| Formula | Symmetry | Theory | Enthalpy of formation [eV per atom] |
|---|---|---|---|
| Cs1 Ga4 K1 Mn1 O9 | Cm | r2SCAN+U | -2.09 |